DFT results

Tb7PtI12 [R-3] | HSE06 hybrid DFT (remark: 4f levels left out) | calculated E_gap: 0.45 eV
Cs5PdAs2 [P6_3/mmc] | HSE06 hybrid DFT | calculated E_gap: 0.00 eV
GdCo2In [Pmma] | r2SCAN meta-GGA | calculated E_gap: 0.00 eV
NiRe2O8 [C2/m] | r2SCAN+U+rVV10 | calculated E_gap: 3.78 eV
BaYPuO6 [P-31c] | HSE06 hybrid DFT | calculated E_gap: 3.23 eV
Ba4TaAs4 [P42/nmc] | HSE06 hybrid DFT | calculated E_gap: 0.00 eV
BaSc(PO4)2 [P-3m1] | HSE06 hybrid DFT | calculated E_gap: 0.00 eV
Ag2BiF5 [Pnma] | HSE06 hybrid DFT | calculated E_gap: 4.55 eV